Simulation summary

Crystal  Symmetry  Functional  Result
CsTl(SO4)2  R-3  r2SCAN  5p orbital population per Cs atom (occupied states) 6.0; occupied Cs 5p band centre relative to the VBM -5.15 eV; 6s orbital population per Tl atom (occupied states) 0.7; occupied Tl 6s band centre relative to the VBM -6.42 eV; 6p orbital population per Tl atom (occupied states) 0.7; occupied Tl 6p band centre relative to the VBM -5.39 eV
C19H18N2O  Cc  r²SCAN+rVV10  2p orbital population per C atom (occupied states) 2.8; occupied C 2p band centre relative to the VBM -5.34 eV; 1s orbital population per H atom (occupied states) 0.7; occupied H 1s band centre relative to the VBM -6.33 eV; 2p orbital population per O atom (occupied states) 4.7; occupied O 2p band centre relative to the VBM -3.58 eV
CaMg4Pd intermetallic  Pmma  r2SCAN  4d orbital population per Pd atom (occupied states) 9.7; Pd 4d-band center vs. E_F (occupied states) -3.34 eV
BaRh2Al5  Immm  r2SCAN  5p orbital population per Ba atom (occupied states) 5.9; Ba 5p-band center vs. E_F (occupied states) -13.16 eV; 4d orbital population per Rh atom (occupied states) 8.6; Rh 4d-band center vs. E_F (occupied states) -2.99 eV; 3p orbital population per Al atom (occupied states) 2.1; Al 3p-band center vs. E_F (occupied states) -2.99 eV
Fe4Ni7Ir intermetallic  P-1  r2SCAN  3d orbital population per Fe atom (occupied states) 6.6; Fe 3d-band center vs. E_F (occupied states) -3.21 eV; 3d orbital population per Ni atom (occupied states) 8.8; Ni 3d-band center vs. E_F (occupied states) -2.29 eV; 5d orbital population per Ir atom (occupied states) 8.1; Ir 5d-band center vs. E_F (occupied states) -3.49 eV
IrAl3  P42/mnm  r2SCAN  5d orbital population per Ir atom (occupied states) 8.2; Ir 5d-band center vs. E_F (occupied states) -4.29 eV; 3p orbital population per Al atom (occupied states) 2.0; Al 3p-band center vs. E_F (occupied states) -4.35 eV
Y4SiSeS2  P2/m  r2SCAN  4d orbital population per Y atom (occupied states) 2.1; 3p orbital population per Si atom (occupied states) 3.2; Si 3p-band center vs. E_F (occupied states) -2.07 eV; 4p orbital population per Se atom (occupied states) 4.6; Se 4p-band center vs. E_F (occupied states) -4.85 eV; 3p orbital population per S atom (occupied states) 4.7
SnAs2Po4  R-3m  r²SCAN+rVV10  5p orbital population per Sn atom (occupied states) 2.1; Sn 5p-band center vs. E_F (occupied states) -3.44 eV; 6p orbital population per Po atom (occupied states) 4.0; Po 6p-band center vs. E_F (occupied states) -2.95 eV
CoNi intermetallic  Pmmn  r2SCAN  3d orbital population per Co atom (occupied states) 7.7; Co 3d-band center vs. E_F (occupied states) -2.93 eV; 3d orbital population per Ni atom (occupied states) 8.8; Ni 3d-band center vs. E_F (occupied states) -2.54 eV
K3La2BiTe6  C2/m  r²SCAN+rVV10  3p orbital population per K atom (occupied states) 6.0; occupied K 3p band centre relative to the VBM -13.32 eV; 5d orbital population per La atom (occupied states) 1.8; 4f orbital population per La atom (occupied states) 0.2; occupied La 4f band centre relative to the VBM -0.53 eV; 6s orbital population per Bi atom (occupied states) 2.0
potassium lanthanum uranium sulfide K2La2US6  C2/m  r²SCAN+rVV10  5f orbital population per U atom (occupied states) 2.9; occupied U 5f band centre relative to the VBM -0.71 eV; 3p orbital population per S atom (occupied states) 4.8; occupied S 3p band centre relative to the VBM -2.48 eV
In3Al5O12  Ia-3d  r2SCAN  2p orbital population per O atom (occupied states) 5.1; occupied O 2p band centre relative to the VBM -2.21 eV